Calculated properties

| formula | symmetry | system | theory | remark | result |
|---|---|---|---|---|---|
| Pd3In | Pm-3m | (311) surface, 6.0 Å film | vdW-DF-C09 | doubtful: it includes the strain energy of another functional's geometry | E_surf 1.9 J/m^2 |
| aluminate sodalite Cd4Al6O12S | - | neutral V_Cd, 46-atom supercell, referenced to the pure elements | MS0 | doubtful: it includes the strain energy of another functional's geometry | energy of formation 6.0 eV |
| Sc8Te | P-62m | (10-10) facet, 14.5-Å-thick slab | HSE03 | - | calculated Eg 0.0 eV |
| B2 RhAl | Pm-3m | Sb_Al, on 1 of 16 sublattice sites | DFT-PBEsol | - | ΔE_sub 3.0 eV |
| Ca2CuGe2 | C2/m | Hf_Ca (11-fold site), on 1 of 12 sublattice sites | BEEF-vdW | doubtful: it includes the strain energy of another functional's geometry | ΔE_sub 0.7 eV |
| SrMn2F6 | P-31m | (10-11) facet, 10.5-Å-thick slab | DFT-HSE06 | - | ionization potential 6.5 eV |
| Be6Hg2Mg3ZnTe12 | Cm | - | r2SCAN+SOC | doubtful: it includes the strain energy of another functional's geometry | heat of formation -0.5 eV/atom |
| IrCo4Ni3 | P3m1 | - | DFT-PBEsol | - | frequency of the lowest Γ-point optical mode (negative values denote imaginary frequencies) 51.49 cm-1 |